r²SCAN+rVV10 predicts that the ligand transfer F* + SiCl2(CH3)2 → Cl* + SiFCl(CH3)2, which hands Cl to a top Ga atom (originally bonded to 3 N and 3 F) on GaN(0001):F (3 F per 4 top Ga) (1.40 nm^2 surface supercell) (remark: not checked against measurements; other bonds change too; the polar slab has an unscreened field) has an adsorption energy before reaction (negative if bound) of -1.42 eV, a reaction energy (from the separated reactants to the separated products) of -0.81 eV, a reaction energy (from the separated reactants to the adsorbed products, before desorption) of -2.15 eV and a desorption energy of the gaseous product of 1.33 eV.
RPBE//r²SCAN+rVV10 gives the etch step Cl2(g) → Cl (on a further Si and a further Si) + Cl (on the site's own Si), with the surface's Si-Si parted (the first reaction of Cl2 near the Si-Si back bond of (*Si)2SiF2; once the site has reacted with 1 F2) on fluorine-passivated Si(100)-2×1 surface with one fluorine atom on each dimer atom (supercell cross-section 1.18 nm²) (remark: not checked against measurements) an adsorption energy before reaction (negative if bound) of 0.21 eV and a reaction energy (from the separated reactants to the product) of -0.26 eV.
RPBE//r²SCAN+rVV10 predicts that the reaction O-H* + SiHMe(OEt)2 → O-SiHMe(OEt)* + EtOH (first ligand exchange) on hydroxylated α-Al2O3(0001) (15.3 bridging OH nm⁻²) (slab area 1.37 nm² per cell) (remark: not checked against measurements) has an adsorption energy before reaction (negative if bound) of 0.39 eV, a reaction energy (from the separated reactants to the separated products) of 0.62 eV, a reaction energy (from the separated reactants to the separated products, at the best site found) of 0.45 eV, a reaction energy (from the separated reactants to the adsorbed products, before desorption) of 0.51 eV and a desorption energy of the gaseous product of 0.12 eV.
RPBE//r²SCAN+rVV10 predicts that the etch step (*Ge)3GeF + H2O(g) → (*Ge)3Ge(OH) + HF(g) (H2O replacing F) on Ge(111) with one F on each top Ge atom (1.25 nm^2 surface supercell) (remark: not checked against measurements) has an adsorption energy before reaction (negative if bound) of 0.02 eV, a reaction energy (from the separated reactants to the separated products) of 0.20 eV, a reaction energy (from the separated reactants to the adsorbed products, before desorption) of 0.24 eV and a desorption energy of the gaseous product of -0.04 eV.
RPBE//r²SCAN+rVV10 predicts that the reaction N-H* + SnCl4 → N-SnCl3* + HCl (first ligand exchange) on (0001) surface of β-Si3N4 covered with NH2 (6.0 nm⁻²) and NH (6.0 nm⁻²) (slab area 1.50 nm² per cell) (remark: not checked against measurements) has an adsorption energy before reaction (negative if bound) of 0.09 eV, a reaction energy (from the separated reactants to the separated products) of 0.74 eV, a reaction energy (from the separated reactants to the adsorbed products, before desorption) of 1.22 eV and a desorption energy of the gaseous product of -0.48 eV.
rev-vdW-DF2//r²SCAN+rVV10 predicts that the ligand transfer O* + SOBr2 → O-SOBr* + Br*, which hands Br to a top Si atom (originally bonded to 4 O) on a-SiO2 with free OH at 1.4 per nm² (1.45 nm^2 surface supercell) (remark: not checked against measurements; one patch of a glass that a learned potential made; the site is in a strained three-membered ring; the surface is metastable, as it has a lower form) has an adsorption energy before reaction (negative if bound) of -0.70 eV and a reaction energy (from the separated reactants to the product) of -0.70 eV.
HSE06-D3(BJ)//r²SCAN+rVV10 predicts that the ligand transfer F* + SiHCl(CH3)2 → Cl* + SiHF(CH3)2, which hands Cl to a top In atom (originally bonded to 3 O and 3 F) on fluorinated bixbyite In2O3(111) with 3.4 F/nm² (1.78 nm^2 surface supercell) (remark: not checked against measurements; the reagent may bind far more strongly at the surface's O) has an adsorption energy before reaction (negative if bound) of -0.56 eV.
rev-vdW-DF2//r²SCAN+rVV10 predicts that the etch step CH3Cl(g) → CH3 (near the surface, with no covalent bond to it) + Cl (on 3 Mo) (CH3Cl breaking its C-Cl bond) on monolayer MoS2, with one top S in 16 missing (1.40 nm² cell) (remark: not checked against measurements) has an adsorption energy before reaction (negative if bound) of -0.28 eV, a reaction energy (from the separated reactants to the product) of 0.49 eV and an energy of the same dissociation (from the separated reactants to its lowest product found, which may be bonded otherwise than in the equation) of -0.11 eV.
RPBE//r²SCAN+rVV10 predicts that the etch step (*GeH)(*Si)2Si(OH) + HBr(g) → (*GeH)(*Si)2SiBr + H2O(g) (HBr replacing OH) on Si0.5Ge0.5(100), with OH on each dimer's Si and H on its Ge, on alternate sides of the row (at the Si that starts bonded to O at 1.66, Si at 2.35, Si at 2.36 and Ge at 2.47 Å, whose 1.66 Å bond breaks, 1.22 nm² cell) (remark: not checked against measurements; one random arrangement of the alloy) has an adsorption energy before reaction (negative if bound) of -0.09 eV, a reaction energy (from the separated reactants to the separated products) of -0.28 eV, a reaction energy (from the separated reactants to the adsorbed products, before desorption) of -0.16 eV and a desorption energy of the gaseous product of -0.12 eV.
rev-vdW-DF2//r²SCAN+rVV10 gives the etch step *Ga + *OH + HBr(g) → *Ga-Br + H2O(g) (HBr turning OH into H2O; once the site has reacted with 1 HBr) on clean (010) face of beta-Ga2O3 (supercell cross-section 1.37 nm²) (remark: not checked against measurements; the surface is metastable, as it has a lower form) an adsorption energy before reaction (negative if bound) of -0.58 eV, a reaction energy (from the separated reactants to the separated products) of -0.10 eV and a reaction energy (from the separated reactants to the adsorbed products, before desorption) of -1.26 eV.
RPBE//r²SCAN+rVV10 gives the reaction O-SiH3* + H2O → O-SiH2(OH)* + H2 (co-reactant's ligand exchange; following O-H* + SiH3(NiPr2) → O-SiH3* + HNiPr2; the grafted Si is bonded to two O of the surface) on monoclinic HfO2(-111) hydroxylated to 2.3 terminal OH/nm² and 2.3 bridging OH/nm² (slab area 1.31 nm² per cell) (remark: not checked against measurements) an adsorption energy before reaction (negative if bound) of -0.71 eV and a reaction energy (from the separated reactants to the separated products) of -1.32 eV.
r²SCAN+rVV10 predicts that the ligand transfer F* + TiCl4 → Cl* + TiFCl3, which hands Cl to the added Zr atom (originally bonded to 6 F; already with 1 Cl in place of as many F) on β-ZrF4(100) bearing one additional ZrF4 unit (1.54 nm^2 surface supercell) (remark: not checked against measurements) has an adsorption energy before reaction (negative if bound) of -1.15 eV, a reaction energy (from the separated reactants to the separated products) of 0.07 eV, a reaction energy (from the separated reactants to the adsorbed products, before desorption) of -0.92 eV and a desorption energy of the gaseous product of 0.99 eV.
HSE06-D3(BJ)//r²SCAN+rVV10 gives the etch step XeF2(g) → F (on 1 C) + XeF (on 1 C) (XeF2 breaking its Xe-F bond) on bare diamond(100) surface in its (2×1) symmetric-dimer reconstruction (supercell cross-section 1.01 nm²) (remark: not checked against measurements; r2SCAN+rVV10's magnetism here may be an artefact) an adsorption energy before reaction (negative if bound) of -0.32 eV and a reaction energy (from the separated reactants to the product) of -2.81 eV.
HSE06-D3(BJ)//r²SCAN+rVV10 gives the ligand transfer O* + Hacac → O-H* + acac*, which hands acac to a top Sc atom (originally bonded to 5 O) on clean bixbyite Sc2O3(111) (1.67 nm^2 surface supercell) (remark: not checked against measurements) an adsorption energy before reaction (negative if bound) of -1.63 eV, a reaction energy (from the separated reactants to the product) of -2.35 eV and a reaction energy (from the separated reactants to the product, in the surface's lowest form found) of -2.51 eV.
RPBE//r²SCAN+rVV10 gives the etch step (*NH)(*O)Si(OH)2 + H2O(g) → (*NH)Si(OH)3 + *OH (H2O breaking the Si-O back bond, with a neighbouring group of the surface as the proton's relay; once the site has reacted with 1 H2O) on amorphous Si2N2O with 1.7 NH2, 3.4 OH and 3.4 NH per nm² (at the Si that starts bonded to O at 1.62, O at 1.63, O at 1.66 and N at 1.71 Å, whose 1.66 Å bond breaks, 1.18 nm² cell) (remark: not checked against measurements; one patch of a glass that a learned potential made; one site of one small amorphous model; the surface is metastable, as it has a lower form) an adsorption energy before reaction (negative if bound) of -0.43 eV and a reaction energy (from the separated reactants to the product, at the best site found) of -0.25 eV.
RPBE//r²SCAN+rVV10 gives the reaction Ga(C2H5)3(g) → Ga(C2H5)2* + C2H5* (dissociative adsorption; Ga(C2H5)2 goes to the N atom and C2H5 to the In atom) at two top atoms that face each other across a trough (bare In and bare N) on bare InN(10-10) (periodic surface cell, 1.61 nm²) (remark: not checked against measurements) an adsorption energy before reaction (negative if bound) of -0.37 eV and a reaction energy (from the separated reactants to the product) of -0.75 eV.
RPBE//r²SCAN+rVV10 gives the reaction PH3(g) → PH2* + H* (dissociative adsorption; PH2 goes to the In atom and H to the Sb atom) at two bonded surface atoms (bare In and bare Sb) on clean InSb(110) (1.80 nm² cell) (remark: not checked against measurements) an adsorption energy before reaction (negative if bound) of -0.13 eV and a reaction energy (from the separated reactants to the product) of 0.24 eV.
HSE06-D3(BJ)//r²SCAN+rVV10 gives the reaction AsH2C(CH3)3(g) + Cl* → AsHC(CH3)3* + HCl(g) (exchange with a surface group; the molecule's H atom bonds to the surface group's Cl atom, and the rest of the molecule stays on the surface) at a surface Ga atom on otherwise clean GaAs(001)-c(4×4)α (a neighbouring As bears H, the dimer is the middle one of its block, 1.28 nm² cell) (remark: not checked against measurements) an adsorption energy before reaction (negative if bound) of -1.32 eV and a reaction energy (from the separated reactants to the separated products) of 0.11 eV.
rev-vdW-DF2//r²SCAN+rVV10 predicts that the ligand transfer F* + AlCl(CH3)2 → CH3* + AlFCl(CH3), which hands CH3 to a top Y atom (originally bonded to 3 O and 3 F) on fluorinated bixbyite Y2O3(111) with 3.1 F/nm² (1.94 nm^2 surface supercell) (remark: not checked against measurements; the reagent may bind far more strongly at the surface's O) has an adsorption energy before reaction (negative if bound) of -2.02 eV.
rev-vdW-DF2//r²SCAN+rVV10 gives the reaction O2 → O* + O* (dissociative adsorption) on unpassivated Ir(111) surface (periodic surface cell, 1.02 nm²) (remark: not checked against measurements) an adsorption energy before reaction (negative if bound) of -1.43 eV and a reaction energy (from the separated reactants to the product, at the best site found) of -3.62 eV.
rev-vdW-DF2//r²SCAN+rVV10 gives the etch step CF4(g) → CF3 (near the surface, with no covalent bond to it) + F (on 3 Co) (CF4 breaking its C-F bond) on (0001)-oriented cobalt with a clean surface (0.84 nm^2 surface supercell) (remark: not checked against measurements) an adsorption energy before reaction (negative if bound) of -0.13 eV and a reaction energy (from the separated reactants to the product) of 1.28 eV.
r²SCAN+rVV10 predicts that the reaction H2Se(g) → SeH* + H* (dissociative adsorption; SeH goes to the In atom and H to the P atom) at two bonded surface atoms (bare In and bare P) on bare InP(110) (periodic surface cell, 1.47 nm²) (remark: not checked against measurements) has an adsorption energy before reaction (negative if bound) of -0.93 eV and a reaction energy (from the separated reactants to the product) of -1.39 eV.
rev-vdW-DF2//r²SCAN+rVV10 predicts that the reaction O-Ti(OEt)3* + H2O → O-Ti(OH)(OEt)2* + EtOH (co-reactant's ligand exchange; following O-H* + Ti(OEt)4 → O-Ti(OEt)3* + EtOH; the grafted Ti is bonded to one O and one OH of the surface) on hydroxylated anatase TiO2(001), with 4.7 terminal OH per nm² (1.28 nm² cell) (remark: not checked against measurements) has an adsorption energy before reaction (negative if bound) of -0.46 eV, a reaction energy (from the separated reactants to the separated products) of 0.28 eV, a reaction energy (from the separated reactants to the adsorbed products, before desorption) of -0.52 eV and a desorption energy of the gaseous product of 0.80 eV.
HSE06-D3(BJ)//r²SCAN+rVV10 gives the ligand transfer F* + AlCl(CH3)2 → Cl* + AlF(CH3)2, which hands Cl to a top Al atom (originally bonded to 5 F; already with 2 Cl in place of as many F) on α-AlF3(01-12) at its fivefold site (1.92 nm² cell) (remark: not checked against measurements) an adsorption energy before reaction (negative if bound) of -2.16 eV.
r²SCAN+rVV10 gives the reaction InMe3 → InMe2* + Me* (dissociative adsorption) on Mo(110), with half a layer of O in threefold hollows (2×1) (1.12 nm² cell) (remark: not checked against measurements) an adsorption energy before reaction (negative if bound) of -1.02 eV, a reaction energy (from the separated reactants to the product) of -1.99 eV and a reaction energy (from the separated reactants to the product, at the best site found) of -2.15 eV.